First-principles data

Q: What does LDA give for rhombohedral In₃Se₄ in R3̄m (pressure: 1 GPa)?
A: The density of states within about 0.2 eV of the Fermi energy is 0.163 states/eV per atom.

Q: What does PBEsol give for LaAuCu2 in Amm2?
A: The density of states within about 0.2 eV of the Fermi energy is 0.490 states/eV per atom.

Q: What does r2SCAN give for La2AlSi in Amm2 (-3% biaxial strain in the (010) plane)?
A: The density of states within about 0.2 eV of the Fermi energy is 0.654 states/eV per atom, the energy difference ΔE with respect to the unstrained lattice is 16.54 meV/atom and the mean in-plane stress σ∥ (positive = tensile) is -3.313 GPa.

Task: estimate the WC result for niobium (Nb).
Answer: density of states within about 0.2 eV of the Fermi energy 1.526 states/eV per atom and average Fermi velocity 5.622 10⁵ m/s

Task: estimate the HSE06 result for Y2ReRu2 in Immm.
Answer: density of states within about 0.2 eV of the Fermi energy 0.367 states/eV per atom, Hill shear modulus 44.62 GPa, isotropic Young's modulus in the Voigt–Reuss–Hill (VRH) scheme 122.0 GPa, Hill-averaged Poisson ratio 0.368, polycrystalline longitudinal elastic wave velocity vl 4.765 km s⁻¹ and polycrystalline transverse sound velocity 2.179 km s⁻¹

Task: estimate the MS2 result for A15 V₃Al (biaxial ε∥ = +1.5%, (001) plane).
Answer: density of states within about 0.2 eV of the Fermi energy 1.562 states/eV per atom

Task: estimate the PBEsol result for tetragonal PdCu₂Si in I4/mmm.
Answer: density of states within about 0.2 eV of the Fermi energy 0.303 states/eV per atom and average Fermi velocity 7.820 10⁵ m/s

Task: estimate the MS-PBEl result for rhombohedral Ti₂Ag₅ in R3̄m (pressure: 12 GPa).
Answer: density of states within about 0.2 eV of the Fermi energy 0.528 states/eV per atom

Task: estimate the PBEsol result for tetragonal Zr₆RuRh in I4/mmm.
Answer: density of states within about 0.2 eV of the Fermi energy 0.953 states/eV per atom, Hill shear modulus 49.85 GPa, isotropic Young's modulus in the Voigt–Reuss–Hill (VRH) scheme 132.3 GPa, elastic stiffness c11 192.5 GPa, elastic stiffness c12 110.8 GPa and elastic stiffness c13 94.84 GPa

Q: What does PBEsol give for MnCu2SO6 in R3 (remark: doubtful)?
A: The density of states within about 0.2 eV of the Fermi energy is 0.349 states/eV per atom, the near-EF spin polarization is 92.79 % and the highest spin magnetic moment among all atomic sites is 4.034 μ_B.

Task: estimate the r2SCAN result for orthorhombic LaYAl₂ in Amm2.
Answer: density of states within about 0.2 eV of the Fermi energy 0.916 states/eV per atom and average Fermi velocity 3.102 10⁵ m/s

Q: What does HSE06+D3(BJ) give for ZrTiSe4 in P2/m (-3% biaxial strain in the (001) plane)?
A: The density of states within about 0.2 eV of the Fermi energy is 0.091 states/eV per atom, the energy difference ΔE with respect to the unstrained lattice is 14.15 meV/atom and the mean in-plane stress σ∥ (positive = tensile) is -3.608 GPa.

Q: What does PBEsol+SOC give for rhombohedral Ba₂Pt in R3̄m?
A: The density of states within about 0.2 eV of the Fermi energy is 0.502 states/eV per atom and the average Fermi velocity is 3.999 10⁵ m/s.

Q: What does r2SCAN give for orthorhombic RuAuCu₄ in Pmmm?
A: The density of states within about 0.2 eV of the Fermi energy is 0.597 states/eV per atom.

Q: What does r2SCAN give for monoclinic PdCo₂Pt₅Ni₂ in P2/m?
A: The density of states within about 0.2 eV of the Fermi energy is 0.826 states/eV per atom, the near-EF spin polarization is -51.12 % and the highest spin magnetic moment among all atomic sites is 2.215 μ_B.

Task: estimate the PBEsol result for tetragonal SmRhP in I4₁md (at the lattice parameters of LaRhP).
Answer: density of states within about 0.2 eV of the Fermi energy 3.517 states/eV per atom, near-EF spin polarization 83.18 % and highest spin magnetic moment among all atomic sites 5.476 μ_B

Task: estimate the rMS-RPBEl result for Ga3PAs2 in P-3m1 (on the lattice of In3PAs2).
Answer: density of states within about 0.2 eV of the Fermi energy 0.621 states/eV per atom

Q: What does HSE06 give for tetragonal Ba₂Pt₂Pd₂As₃ in I4̄m2 (at the lattice parameters of Ba₂Pt₂Pd₂P₃) (remark: doubtful)?
A: The density of states within about 0.2 eV of the Fermi energy is 0.266 states/eV per atom.

Q: What does HSE06 give for monoclinic Ba₂SbGeAs in P2₁/m (at the lattice parameters of Ba₂SbSnAs) (remark: doubtful)?
A: The density of states within about 0.2 eV of the Fermi energy is 0.062 states/eV per atom.

Task: estimate the PBEsol result for orthorhombic Ta₂W₃N₅ in Amm2 (biaxial ε∥ = -1%, (001) plane).
Answer: density of states within about 0.2 eV of the Fermi energy 0.358 states/eV per atom, energy difference ΔE with respect to the unstrained lattice 5.537 meV/atom and mean in-plane stress σ∥ (positive = tensile) -8.618 GPa

Task: estimate the LDA result for trigonal Ru₃RhPt₂ in P3m1.
Answer: density of states within about 0.2 eV of the Fermi energy 1.110 states/eV per atom

Q: What does BEEF-vdW give for BaBi2 in P21/m?
A: The density of states within about 0.2 eV of the Fermi energy is 0.253 states/eV per atom.

Q: What does optB86b-vdW give for CsRbBi3 in Fmmm?
A: The density of states within about 0.2 eV of the Fermi energy is 0.243 states/eV per atom.

Q: What does rSCAN give for tetragonal sodium zinc antimonide (NaZnSb) in P4/nmm (biaxial ε∥ = +1.5%, (001) plane)?
A: The density of states within about 0.2 eV of the Fermi energy is 0.099 states/eV per atom.